Simulation summary

Ge5Sn7 (P3m1)
functional: PBE
bulk modulus B: 43 GPa

Fe4MnNi2 (R-3m)
functional: PET-OMat-S (machine-learned potential)
bulk modulus B: 150 GPa

platinum (Fm-3m)
functional: WC
bulk modulus B: 282 GPa
observed: bulk modulus 276 GPa (fcc)

CSi3 (Cmcm)
functional: GFN1-xTB (tight binding)
bulk modulus B: 130 GPa

Mg2LaTaO6 (C2/m)
functional: MACE-MPA-0+D3(BJ) (machine-learned potential)
bulk modulus B: 127 GPa

Cs2Se (P63/mmc)
functional: PET-MAD-S 1.6 (machine-learned potential)
bulk modulus B: 17 GPa

FeCo3GeSi3 (R3)
functional: PET-OMat-S (machine-learned potential)
bulk modulus B: 193 GPa

Ta2V2TiC5 (I4/mmm)
functional: SevenNet-l3i5 (machine-learned potential)
bulk modulus B: 309 GPa

Cd4MnSe5 (R3m)
functional: MACE-MPA-0 (machine-learned potential)
bulk modulus B: 41 GPa

InGa3S4 (P3m1)
functional: PBE+D3(BJ)
bulk modulus B: 34 GPa

ScLuAl2O6 (P-3m1)
functional: MACE-MPA-0 (machine-learned potential)
bulk modulus B: 183 GPa

Cu3Au-type TaIr3
functional: PBE
bulk modulus B: 325 GPa

Ir4GeSi3 (Pm)
functional: PET-OMat-S (machine-learned potential)
bulk modulus B: 198 GPa

iron monoaluminide (Pm-3m)
functional: PBEsol
bulk modulus B: 191 GPa
observed: bulk modulus 152 GPa (B2)

zinc metasilicate (R32)
functional: SevenNet-0 (machine-learned potential)
bulk modulus B: 193 GPa
observed: ZnSiO3 (ilmenite): bulk modulus 216 GPa (K' assumed 4, static compression XRD)

bcc elemental iron (Im-3m)
functional: LDA
bulk modulus B: 254 GPa
observed: bulk modulus 173 GPa (single crystal, from single-crystal elastic constants)

MgCdZnS3 (P3m1)
functional: PBE
bulk modulus B: 58 GPa

Co3ZnN (Pm-3m)
functional: MACE-MPA-0 (machine-learned potential)
bulk modulus B: 219 GPa

Ge2ZrSnO6 (R3m)
functional: MACE-MPA-0+D3(BJ) (machine-learned potential)
bulk modulus B: 108 GPa

In4PAs3 (Amm2)
functional: PBEsol
bulk modulus B: 58 GPa

Mg3CdZn2Se6 (P3m1)
functional: PET-OMat-S (machine-learned potential)
bulk modulus B: 47 GPa

Sn2GeGa (Cm)
functional: PBE+D3
bulk modulus B: 54 GPa

rock-salt RbF (Fm-3m)
functional: MACE-MPA-0 (machine-learned potential)
bulk modulus B: 23 GPa
observed: bulk modulus 26.65 GPa (rock salt, 295 K, isothermal, from single-crystal constants, ultrasonic pulse)

Ga2AlSb3 (I-4m2)
functional: r²SCAN+D3(BJ)
bulk modulus B: 57 GPa